DFT results

| Compound | Space group | Case | Functional | Vacuum work function [eV] |
|---|---|---|---|---|
| tetragonal Pt2Ni(100) slab | No. 139 | 4.1 Å film | N12 | 4.7 |